{"compound": "Si3C2Ge", "space_group": "I-4m2, #119", "method": "PET-MAD-S 1.6 (machine-learned potential)", "enthalpy of formation [eV/atom]": 0.26}
{"compound": "GaInNSb", "space_group": "R3m, #160", "method": "r2SCAN meta-GGA", "remark": "doubtful: it includes the strain energy of another functional's geometry", "enthalpy of formation [eV/atom]": 0.03}
{"compound": "ZrTiS4", "space_group": "P21212", "method": "PET-OMat-S (machine-learned potential)", "enthalpy of formation [eV/atom]": -1.30}
{"compound": "Ga4CdAs4S", "space_group": "R3m, #160", "method": "DFT-LDA", "remark": "doubtful: it includes the strain energy of another functional's geometry", "enthalpy of formation [eV/atom]": -0.38}
{"compound": "Sc2Ga2AlN5", "space_group": "I-4m2", "method": "PET-OMAD-S (machine-learned potential)", "enthalpy of formation [eV/atom]": -1.16}
{"compound": "SnSb2P2I2", "space_group": "R3m", "method": "PET-MAD-S 1.6 (machine-learned potential)", "enthalpy of formation [eV/atom]": 0.07}
{"compound": "AlGa2LuO6", "space_group": "R3, #146", "method": "DFT (PBEsol)", "enthalpy of formation [eV/atom]": -2.67}
{"compound": "Tl2CO", "space_group": "P3m1, #156", "method": "DFT-LDA", "remark": "doubtful: it includes the strain energy of another functional's geometry", "enthalpy of formation [eV/atom]": 0.56}
{"compound": "Ni3Ag3Sn2", "space_group": "Pmm2", "method": "MACE-MPA-0 (machine-learned potential)", "enthalpy of formation [eV/atom]": 0.05}
{"compound": "NaCdO2", "space_group": "P4/mmm, #123", "method": "DFT-LDA", "remark": "doubtful: it includes the strain energy of another functional's geometry", "enthalpy of formation [eV/atom]": -1.11}
{"compound": "Ni2Fe5", "space_group": "C2/m, #12", "method": "MACE-MPA-0 (machine-learned potential)", "enthalpy of formation [eV/atom]": 0.05}
{"compound": "Pd2Mg3", "space_group": "P-3m1", "method": "LAK", "remark": "doubtful: it includes the strain energy of another functional's geometry", "enthalpy of formation [eV/atom]": -0.44}
{"compound": "InAgSe2", "space_group": "P4/mmm, #123", "method": "PET-OMat-S (machine-learned potential)", "enthalpy of formation [eV/atom]": -0.28, "experimental value": "InAgSe2 (I-42d): formation enthalpy -241.8 kJ/mol"}
{"compound": "BiPbAg2Ca4", "space_group": "R-3m, #166", "method": "PET-OMAD-S (machine-learned potential)", "enthalpy of formation [eV/atom]": -0.56}
{"compound": "Al2ScLaO6", "space_group": "I-42m, #121", "method": "DFT-LDA", "remark": "doubtful: it includes the strain energy of another functional's geometry", "enthalpy of formation [eV/atom]": -3.53}
{"compound": "SnCu2Ag", "space_group": "Pmmn, #59", "method": "PET-OMat-S (machine-learned potential)", "enthalpy of formation [eV/atom]": 0.04}
{"compound": "In4NP2Sb", "space_group": "P-4m2, #115", "method": "DFT (PBE)", "enthalpy of formation [eV/atom]": 0.03}
{"compound": "HgPtO2", "space_group": "P2_1/c, #14", "method": "DFT (PBEsol)", "enthalpy of formation [eV/atom]": -0.42}
{"compound": "Cu3IrW2Ti2", "space_group": "I4mm, #107", "method": "DFT (PBEsol)", "remark": "doubtful: it includes the strain energy of another functional's geometry", "enthalpy of formation [eV/atom]": -0.02}
{"compound": "NiFe2Li3O6", "space_group": "C2/m, #12", "method": "PBE+U", "enthalpy of formation [eV/atom]": -1.80}
{"compound": "VCaSi", "space_group": "P4/nmm, #129", "method": "DFT (PBE)", "remark": "doubtful: it includes the strain energy of another functional's geometry", "enthalpy of formation [eV/atom]": -0.34}
{"compound": "L12 Fe3Ge", "method": "SevenNet-l3i5 (machine-learned potential)", "enthalpy of formation [eV/atom]": -0.17}
{"compound": "Cu2Co", "space_group": "P-3m1, #164", "method": "SevenNet-0 (machine-learned potential)", "enthalpy of formation [eV/atom]": 0.09}
{"compound": "AgCsO", "space_group": "I4/mmm, #139", "system": "started as I4/mmm", "method": "PBEsol+D3(BJ)", "remark": "doubtful: it includes the strain energy of another functional's geometry", "enthalpy of formation [eV/atom]": -0.79}
{"compound": "SnSiO4", "space_group": "F-43m, #216", "method": "DFT-LDA", "enthalpy of formation [eV/atom]": -2.21}
{"compound": "TlNi2S2", "space_group": "I4/mmm, #139", "method": "DFT (PBEsol)", "enthalpy of formation [eV/atom]": -0.37}
{"compound": "In2NP", "space_group": "P-3m1, #164", "method": "r2SCAN meta-GGA", "remark": "doubtful: it includes the strain energy of another functional's geometry", "enthalpy of formation [eV/atom]": 0.35}
{"compound": "Zn5Mg3O8", "space_group": "P3m1, #156", "system": "P3m1 order with 12% unlike pairs", "method": "MACE-MPA-0+D3(BJ) (machine-learned potential)", "enthalpy of formation [eV/atom]": -2.05}
{"compound": "MgZn3Cl8", "space_group": "Immm", "method": "AM05", "remark": "doubtful: it includes the strain energy of another functional's geometry", "enthalpy of formation [eV/atom]": -1.18}
{"compound": "Zn5Mg2O7", "space_group": "R3m, #160", "method": "PBE+D2", "remark": "doubtful: it includes the strain energy of another functional's geometry", "enthalpy of formation [eV/atom]": -1.83}
{"compound": "MgCaNH", "space_group": "C2, #5", "method": "DFT (PBEsol)", "remark": "doubtful: it includes the strain energy of another functional's geometry", "enthalpy of formation [eV/atom]": -0.73}
{"compound": "BeMgSe2", "space_group": "R-3m, #166", "method": "PET-MAD-S 1.6 (machine-learned potential)", "enthalpy of formation [eV/atom]": -0.85}